DFT results

At the DFT-HSE06 level, oxygen vacancy near the a-SiO2/a-InGaZnO4 interface (d = 6.4 Å from interface 1 into a-InGaZnO4, first shell 1 Ga / 1 In / 1 Zn) (remark: one site in one model; a metastable level; the glass itself may hold the carrier; this method missed its lab check) shows an ε(+1/0) − E_VBM, a-InGaZnO4 of 2.18 eV, an energy from the +1/0 transition level up to the amorphous InGaZnO4 CBM of 0.45 eV, an ε(+1/0) − E_VBM, a-SiO2 of 2.53 eV and an energy from the +1/0 transition level up to the amorphous SiO2 CBM of 4.94 eV.

According to harmonic transition-state theory on RPBE//rev-vdW-DF2, the dissociation step *CH3CH(CH3)NC(CH3)NC(CH2)CH3 → *CH3CH(CH3)NC(CH3)N + *CH3CCH2 on the Al-terminated (001) facet of theta-phase CuAl2 has a decadic logarithm of the forward rate coefficient in s⁻¹ at 200 °C of 6.2, a decadic logarithm of the forward rate coefficient in s⁻¹ at 300 °C of 7.6, a decadic logarithm of the forward rate coefficient in s⁻¹ at 400 °C of 8.5 and a log10 k_b (s⁻¹ per site, unit coverages) at 300 °C of -7.2.